First-principles data

r²SCAN run on double perovskite Ba2DyNbO6 (remark: 4f levels left out) finished: formation energy relative to the convex hull = 0.0 meV/atom, D_calc = 6.86 g/cc; vs experiment: density = 6.89 g/cm³